DFT results

Cl⁻ coordination to the [HfCl₃(H₂O)₅]⁺ cation in water, giving neutral [HfCl₄(H₂O)₂] with loss of 3 H₂O / PBE0-D3(BJ)/SMD//B3LYP-D4 with 12 explicit outer waters (remark: the same calculation in ωB97M-V/SMD missed its lab check; the method's mean absolute error on like measurements is 2.2 log units) / log stability constant (log₁₀ K) at 25 °C: 4.7
displacement of 3 H₂O from [Hg(H₂O)₆]²⁺(aq) by C₂H₃O₂⁻(aq) to form [Hg(C₂H₃O₂)(H₂O)₃]⁺(aq), ligand, in any protonation state: acetate / LC-ωPBE-D3(BJ)/SMD//B3LYP-D4 with no outer waters (remark: the same calculation in ωB97M-V/SMD missed its lab check; the method's mean absolute error on like measurements is 8.8 log units) / log stability constant (log₁₀ K) at 25 °C: 11.4
complexation equilibrium [TiF(H₂O)₅]²⁺ + F⁻ ⇌ [TiF₂(H₂O)₄]⁺ + H₂O in water / ωB97M-V/SMD//B3LYP-D4 with no outer waters (remark: this method missed its lab check; the method's mean absolute error on like measurements is 8.1 log units) / log stability constant (log₁₀ K) at 25 °C: 22.3 / standard reaction Gibbs energy at 25 °C: -127.6 kJ/mol
formation of [Ni(C₂H₃O₂)₂(H₂O)₃] and 2 H₂O from [Ni(C₂H₃O₂)(H₂O)₅]⁺ and C₂H₃O₂⁻ in aqueous solution, ligand, in any protonation state: acetate / r2SCAN-D4/SMD//B3LYP-D4 with 12 explicit outer waters (remark: the same calculation in ωB97M-V/SMD missed its lab check; the method's mean absolute error on like measurements is 1.9 log units) / log stability constant (log₁₀ K) at 25 °C: -0.1
displacement of 2 H₂O from [Sn(H₂O)₅]²⁺(aq) by CH₂N₅⁻(aq) to form [Sn(CH₃N₅)(OH)(H₂O)₂]⁺(aq), ligand, in any protonation state: 5-aminotetrazolate / DLPNO-CCSD(T)/CBS//B3LYP-D4 plus ωB97M-V/SMD solvation with no outer waters (remark: the same calculation in ωB97M-V/SMD missed its lab check; the method's mean absolute error on like measurements is 9.5 log units) / log stability constant (log₁₀ K) at 25 °C: 11.4
anation of [Ru(H₂O)₆]³⁺ by CHN₄⁻ in aqueous medium to yield [Ru(CH₂N₄)(OH)(H₂O)₄]²⁺ and H₂O, ligand, in any protonation state: tetrazolate / LC-ωPBE-D3(BJ)/SMD//B3LYP-D4 with no outer waters (remark: the same calculation in ωB97M-V/SMD missed its lab check; the method's mean absolute error on like measurements is 8.8 log units) / log stability constant (log₁₀ K) at 25 °C: 20.7
formation of [Zn(H₂NSO₃)(H₂O)₅]⁺ from [Zn(H₂O)₆]²⁺ and H₂NSO₃⁻ with release of H₂O in aqueous solution, ligand, in any protonation state: sulfamate / PBE0-D3(BJ)/SMD//B3LYP-D4 with no outer waters (remark: the same calculation in ωB97M-V/SMD missed its lab check; the method's mean absolute error on like measurements is 8.8 log units) / log stability constant (log₁₀ K) at 25 °C: 2.9
complexation equilibrium [Sn(H₂O)₅]²⁺ + SO₄²⁻ ⇌ [Sn(SO₄)(H₂O)₃] + 2 H₂O in water, ligand, in any protonation state: sulfate / ωB97M-V/SMD//B3LYP-D4 with 12 explicit outer waters plus a DLPNO-CCSD(T) correction found without them (remark: the same calculation in ωB97M-V/SMD missed its lab check; the method's mean absolute error on like measurements is 2.3 log units) / log stability constant (log₁₀ K) at 25 °C: 3.6
formation of [Ga(C₄H₅NO₄)(H₂O)₃]⁺ from [Ga(H₂O)₆]³⁺ and C₄H₅NO₄²⁻ in aqueous solution with release of 3 H₂O, ligand, in any protonation state: L-aspartate / LC-ωPBE-D3(BJ)/SMD//B3LYP-D4 with no outer waters (remark: the same calculation in ωB97M-V/SMD missed its lab check; the method's mean absolute error on like measurements is 8.8 log units) / log stability constant (log₁₀ K) at 25 °C: 35.8
complexation equilibrium [Co(H₂O)₆]²⁺ + C₃H₂O₄²⁻ ⇌ [Co(C₃H₂O₄)(H₂O)₄] + 2 H₂O in water, ligand, in any protonation state: malonate / r2SCAN-D4/SMD//B3LYP-D4 with 12 explicit outer waters (remark: the same calculation in ωB97M-V/SMD missed its lab check; the method's mean absolute error on like measurements is 1.9 log units) / log stability constant (log₁₀ K) at 25 °C: 6.3
complex formation equilibrium [Bi(NH₃)₂(H₂O)₆]³⁺ + NH₃ ⇄ [Bi(NH₃)₃(H₂O)₃]³⁺ + 3 H₂O in aqueous medium / PBE0-D3(BJ)/SMD//B3LYP-D4 with 12 explicit outer waters (remark: the same calculation in ωB97M-V/SMD missed its lab check; the method's mean absolute error on like measurements is 2.2 log units) / log stability constant (log₁₀ K) at 25 °C: 2.0
[Ru(NH₃)₃(H₂O)₃]²⁺(aq) + NH₃(aq) ⇌ [Ru(NH₃)₄(H₂O)₂]²⁺(aq) + H₂O / DLPNO-CCSD(T)/CBS//B3LYP-D4 plus ωB97M-V/SMD solvation with no outer waters (remark: the same calculation in ωB97M-V/SMD missed its lab check; the method's mean absolute error on like measurements is 9.5 log units) / log stability constant (log₁₀ K) at 25 °C: 7.8
[Ni(NH₂OH)(H₂O)₅]²⁺(aq) + NH₂OH(aq) ⇌ [Ni(NH₂OH)₂(H₂O)₄]²⁺(aq) + H₂O, ligand, in any protonation state: hydroxylamine / r2SCAN-D4/SMD//B3LYP-D4 with no outer waters (remark: the same calculation in ωB97M-V/SMD missed its lab check; the method's mean absolute error on like measurements is 8.8 log units) / log stability constant (log₁₀ K) at 25 °C: 3.2
the aqueous equilibrium [Cu(H2O)6]²⁺ + CH4N2O ⇌ [Cu(CH4N2O)(H2O)5]²⁺ + H2O, ligand, in any protonation state: urea / PBE0-D3(BJ)/SMD//B3LYP-D4 with no outer waters (remark: the same calculation in ωB97M-V/SMD missed its lab check; the method's mean absolute error on like measurements is 8.8 log units) / log stability constant (log₁₀ K) at 25 °C: 2.8
anation of [Ga(H₂O)₆]³⁺ by H₂NSO₃⁻ in aqueous medium to yield [Ga(H₂NSO₃)(H₂O)₅]²⁺ and H₂O, ligand, in any protonation state: sulfamate / r2SCAN-D4/SMD//B3LYP-D4 with no outer waters (remark: the same calculation in ωB97M-V/SMD missed its lab check; the method's mean absolute error on like measurements is 8.8 log units) / log stability constant (log₁₀ K) at 25 °C: 5.1
[Co(H₂O)₆]²⁺(aq) + C₂H₃N(aq) ⇌ [Co(C₂H₃N)(H₂O)₅]²⁺(aq) + H₂O, ligand, in any protonation state: acetonitrile / PBE0-D3(BJ)/SMD//B3LYP-D4 with 12 explicit outer waters (remark: the same calculation in ωB97M-V/SMD missed its lab check; the method's mean absolute error on like measurements is 2.2 log units) / log stability constant (log₁₀ K) at 25 °C: 2.3